DFT results

SrCuSn2, (001)-oriented slab, about 9 Å thick by PBEsol+D3(BJ) → E_vac − EF 4.0 eV
V3Mo2Ru(010) surface (Cmmm), 19.2 Å film by DFT (PBEsol) → E_vac − EF 4.6 eV
Hf4SbAs2P(11-20) surface (P-6m2), 9.4 Å film by vdW-DF3-opt1 → E_vac − EF 4.2 eV
CePdAl3(100) surface (I4mm), 6.4 Å film by r2SCAN+D3(BJ) → E_vac − EF 4.0 eV
Ba2TaS2Se2 (I4/mmm), (100) surface, 4.8 Å film by HSE06 hybrid DFT → E_vac − EF 2.7 eV
TiPtAu, (001) film, about 8 Å thick (on the ordered crystal's own axes) by DFT (PBEsol) → E_vac − EF 5.1 eV
CaCu4Zn2 (I4/mmm), (101) surface, 11.7 Å film by r2SCAN+D4 → E_vac − EF 4.4 eV
Ra2PdO3(001) surface (Immm), 20.2 Å film by DFT (PBEsol) → E_vac − EF 2.1 eV
TiW(010) surface (Cmme), 4.5 Å film by TASK → E_vac − EF 4.4 eV
RhPt(001) surface (P4/nmm), 7.7 Å film by DFT (PBEsol) → E_vac − EF 5.6 eV
SrMgPd2(11-20) surface (R-3m), 4.5 Å film by r2SCAN+rVV10 → E_vac − EF 3.7 eV
D019 Fe3Ga(10-10) surface, 13.2 Å film by GAM → E_vac − EF 4.4 eV
NbRu2NiAl2(010) surface (Amm2), 4.2 Å film by HSE06 hybrid DFT → E_vac − EF 4.5 eV
RaCrS2, (001)-oriented slab, about 9 Å thick (on the ordered crystal's own axes), with O for the outermost S by DFT (PBEsol) → E_vac − EF 1.6 eV
Li2AuSn2 (I41/amd), (001) surface, 19.6 Å film by PBEsol+D3 → E_vac − EF 3.8 eV
CaPd2Sn, (001)-oriented slab, about 11 Å thick (on the ordered crystal's own axes), with Cd for the outermost Ca by WC → E_vac − EF 4.4 eV
Zr3Ti2Zn, (110)-oriented slab, about 9 Å thick, with V for the outermost Ti by DFT (PBEsol) → E_vac − EF 4.0 eV
Mg4YPt2(001) surface (P42/mnm), 6.7 Å film by r2SCAN meta-GGA → E_vac − EF 3.7 eV
Ti3Rh (Cmcm), (001) surface, 13.1 Å film by vdW-DF3-opt1 → E_vac − EF 4.4 eV
Cs2BiF6 (P-3m1), (10-10) surface, 5.6 Å film by DFT-LDA → E_vac − EF 5.2 eV
SrRhZnIn (R3m), (11-20) surface, 6.6 Å film by HSE06 hybrid DFT → E_vac − EF 3.4 eV
nickel(111) surface, 14.0 Å film by DFT (PBEsol) → E_vac − EF 5.2 eV; vs expt.: work function = 5.2 eV ((111) face)
thulium trihydride(0001) surface (P63/mmc), 12.8 Å film by DFT (PBEsol) (remark: doubtful: the run may have ended in a false, metastable or unconverged electronic or spin state) → E_vac − EF 5.2 eV
In3BiSe (P21/m), (100) surface, 13.0 Å film by DFT (PBEsol) → E_vac − EF 4.5 eV
CaMg5La2(100) surface (I4/mmm), 7.4 Å film by DFT (PBEsol) → E_vac − EF 3.3 eV
NbRu2Fe(110) surface (P4/mmm), 8.8 Å film by r2SCAN meta-GGA → E_vac − EF 4.6 eV
Zr2TaGe6(001) surface (C222), 20.8 Å film by DFT (PBEsol) → E_vac − EF 3.7 eV
ZrSnTe4 (P2/m), ultrathin sheet, 2 layers by HISS → E_vac − EF 5.7 eV
GdLa2O3(10-10) surface (P-3m1), 9.2 Å film by r2SCAN meta-GGA → E_vac − EF 3.1 eV
Mn4Co3Ni (I4/mmm), (100) surface, 10.0 Å film by HSE06 hybrid DFT → E_vac − EF 4.0 eV
D022-TiNi3(100) surface, 5.3 Å film by r2SCAN meta-GGA → E_vac − EF 4.4 eV
NiFe, (110)-oriented slab, about 10 Å thick ({110} on the underlying cubic axes), with Mn for the outermost Fe by HSE06 hybrid DFT (remark: doubtful: the cells may be in different spin or electronic states, so their differences needn't come from the stated change) → E_vac − EF 3.8 eV